First-principles data

With r2SCAN meta-GGA, we obtain for the (100) surface of Ti5Si4 [P41212] a surface energy σ of 2.2 J/m².
With r²SCAN+rVV10, we obtain for the orthorhombic Cd$_2$RbCsBrCl$_5$(110) surface [Pmc2$_1$, no. 26] a surface energy σ of 0.4 J/m².
Calculations on the monoclinic Ta$_2$O$_5$(101) surface [C2/c, no. 15] with r2SCAN meta-GGA yield a surface energy σ of 0.9 J/m².
With r2SCAN meta-GGA, we obtain for the (101) surface of TaW2Pd [P42/mmc] a surface energy σ of 2.8 J/m².